With r2SCAN+U, we obtain for triclinic HfMoO4 (hafnium molybdenum oxide) [P-1] a formation energy of -2.95 eV per atom. With r²SCAN, we obtain for orthorhombic Mg3VO4 (magnesium vanadium oxide) [Cmm2] a formation energy of -2.78 eV per atom. With r2SCAN+rVV10, we obtain for orthorhombic LaLuTe3 (lanthanum lutetium telluride) [Fddd] a formation energy of -1.64 eV per atom. With r²SCAN, we obtain for monoclinic Ta2VN5 (tantalum vanadium nitride) [P2_1/c] a formation energy of -1.07 eV per atom. Calculations on orthorhombic Cu2ZnNiO5 (copper zinc nickel oxide) [Pna2_1] with r2SCAN+U yield a formation energy of -1.05 eV per atom. Calculations on triclinic Na7TaMo4Tc3O24 [P1] with r2SCAN+U yield a formation energy of -2.10 eV per atom. Calculations on monoclinic Y2Zr2O7 (yttrium zirconate) [Cm] with r²SCAN yield a formation energy of -3.78 eV per atom. In the lab, Y2Zr2O7 (Fm-3m) shows a formation enthalpy of -985.18 kcal/mol (298 K). Calculations on YCu3O3 [Pccn] with r²SCAN yield a formation energy of -1.67 eV per atom.